r2SCAN run on ordered Si2.5Ge0.5N4 [Pm, monoclinic], C dopant on a N site (site 5 of 8), substituted fraction x = 1/16 finished: ΔE_sub = 3.57 eV
PBE run on Ni3Sn4(001) slab [C2/m, monoclinic], 5.1 Å thick film finished: surface energy = 0.81 J m-2
PET-OMat-S (machine-learned potential) run on S5TeW3, neutral W vacancy (next to 5 S and 1 Te) in a sheet, 27-atom supercell, elemental reference states finished: E_form = 4.99 eV
PBEsol run on Cu2O4Si [I4_1/amd, tetragonal] (remark: doubtful) finished: lattice parameter a = 5.434 Å, lattice constant c = 10.00 Å
PBEsol run on CuAl2-type iron digermanide(101) slab, 5.6 Å thick film (remark: not the ground state) finished: surface energy = 1.31 J m-2
optB88-vdW run on CoFeO4 [P2/m, monoclinic], two-dimensional crystal, thickness 1 layer finished: net magnetic moment μ = 0.50 μ_B/atom
r2SCAN run on In3Ni2 [P-3m1, trigonal] finished: near-Fermi-level density of states (DOS, window half-width ≈ 0.4 eV) = 0.334 states/eV per atom
HSE06@PBE run on CdHgZnTe3 [Imm2], (010) surface, 9.2 Å film finished: ionization potential = 5.56 eV
HSE06@PBE run on ordered Ge0.5Si0.5O2(001) slab [P2_1, monoclinic], 14.1 Å thick film finished: CBM depth below vacuum = 4.68 eV
PBE+D3(BJ) run on 2H-SnS2 [P-3m1], sheet, 5 layers finished: ionization potential = 6.58 eV [expt.: SnS2 (P-3m1): ionisation energy 6.44 eV (single crystal, 300 K, slight surface contamination, possible band bending, XPS)]
MACE-MPA-0 (machine-learned potential) run on ordered Sn0.5Ge0.25Si0.25(11-20) slab [R3m, rhombohedral], H-terminated 4.3 Å slab finished: surface energy referenced to the bulk and molecular H2 = 0.275 J m-2
PET-OMat-S (machine-learned potential) run on Cu2ZnSnSTeSe2 [P1] finished: average volume per atom = 24.2 Å³ per atom